Calculations on neutral In on the Sb site (site 4 of 4) in In3GaSb4 in R3m (cell size N_atoms = 32) with r²SCAN yield a density of states within about 0.4 eV of the Fermi level of 0.160 states/eV per atom.
With GGA-PBEsol, we obtain for GeSi2C2Sn in P3m1 a bulk modulus of 118 GPa.